DFT results

Task: estimate the r2SCAN+rVV10 result for a Ru_i center in Ge4Se3S [No. 2] (an ordered alloy) (remark: this charge state isn't settled).
Answer: QTAIM charge of the Ru atom with the defect in the 0 charge state -0.04 e